DFT results

At the PBEsol on HSE06 geometries level, the point defect F_i in quartz (SiO2) in #154 (charge 0, spin 1/2, about C1 symmetry, nucleus: Si with 4 O at 1.61 to 1.62 Å, 6.52 Å from the atom with the most spin) shows an integrated spin magnetization in the atom's Voronoi volume of 0.001 electrons. At the rev-vdW-DF2 level, the band of the rock of CH3 bonded to Si (mixed with the antisymmetric Si-C stretch of CH3 bonded to Si; the 3rd highest in wavenumber of 3 such; 2 modes per cell) at the reacting site after the step O-H* + SiMe3(NMe2) → O-SiMe3* + HNMe2 on hydroxylated monoclinic HfO2(001) (bridging OH density 7.6 nm⁻²) (1.1 nm² cell) (remark: such values missed their lab check in r2SCAN+rVV10; the product may have lower forms) shows a mean harmonic wavenumber weighted by IR intensity of 661 cm^-1. At the HSE06 on r2SCAN geometries level, a Ga atom (bonded to 5 O; 3.83 Å from the defect) at an O vacancy (charge +2; the missing O was bonded to 1 Ga and 2 Zn; nearest metals Zn at 1.9 Å, Zn at 2.0 Å, Ga at 2.2 Å, Zn at 3.3 Å and Ga at 3.5 Å) in low-density a-InGaZnO4 model with ρ = 5.24 g·cm⁻³ (remark: such values missed their lab check; a learned potential made the glass) shows a ⁷¹Ga C_Q of 17.0 MHz. At the r2SCAN+rVV10 level, the band of the symmetric Ru-N stretch of N bonded to two C and two Ru (mixed with the motion of the slab's own bonds; one mode per cell) at the reacting site before the step NMe2* + H* → HNMe2 (earlier: HNMe2 dissociates at a bond to H) on clean (0001) surface of ruthenium (1.0 nm² cell) (remark: such values missed their lab check in r2SCAN+rVV10) shows a harmonic vibrational frequency of 317 cm^-1 and a harmonic wavenumber with deuterium substituted for hydrogen of 294 cm^-1. According to RPBE, P at the Σ17 (530)[001] symmetric tilt grain boundary in bcc Mo (one solute atom per 0.87 nm²) (remark: the same calculation in r2SCAN missed its lab check) has a min E_seg vs. substitutional solute in bulk Mo (E_seg < 0: segregation favored) of -1.75 eV.